Calculated properties

Q: What does transition-state theory on HSE06-D3(BJ)//r²SCAN+rVV10 give for tricarbonyl(trimethylenemethane)ruthenium adsorbed on amorphous SiO2 slab bearing 4.1 surface Si-CH3 groups per nm² (1.45 nm² cell) (remark: not checked against measurements; one patch of a glass that a learned potential made; the slab may have a lower form)?
A: The kB T² d ln k_des/dT for molecular desorption at 250 °C is 0.52 eV, the log10(k_des/s⁻¹) for molecular desorption at 150 °C is 10.6, the log10(k_des/s⁻¹) for molecular desorption at 250 °C is 11.8, the log10(k_des/s⁻¹) for molecular desorption at 350 °C is 12.6 and the log10(k_des/s⁻¹) for molecular desorption at 450 °C is 13.2.

Task: estimate the transition-state theory on ωB97M-V//r²SCAN+rVV10 result for dimethylbis(methylcyclopentadienyl)hafnium adsorbed on OH/NH-covered β-Si3N4(0001), with 6.0 OH nm⁻² and 6.0 NH nm⁻² (1.50 nm² cell) (remark: not checked against measurements; the slab has a lower form).
Answer: kB T² d ln k_des/dT for molecular desorption at 250 °C 0.78 eV, log10(k_des/s⁻¹) for molecular desorption at 150 °C 8.6, log10(k_des/s⁻¹) for molecular desorption at 250 °C 10.4, log10(k_des/s⁻¹) for molecular desorption at 350 °C 11.6 and log10(k_des/s⁻¹) for molecular desorption at 450 °C 12.5